Calculated properties

Compound; Space group; Functional; Result
TcPt3; Pm-3m, No. 221; DFT-r2SCAN; "ρ 18.49 g/cm3; E_compound − E_competing phases 134 meV atom⁻¹; cohesive energy 5.87 eV per atom; D(EF) 0.87 per eV per atom"
Gd2Mg3Si3O12; I41/acd, No. 142; DFT-r2SCAN; "ρ 5.08 g/cm3; E_compound − E_competing phases 16 meV atom⁻¹; cohesive energy 6.32 eV per atom"